Calculated properties

SrSnO3 in Imma; PBE0; calculated largest spacing between adjacent energy levels near the Fermi level: 4.250 eV; calculated energy of the lowest unoccupied state relative to the highest occupied state: 4.250 eV; vs expt.: SrSnO3 (Pnma): band gap 3.93 eV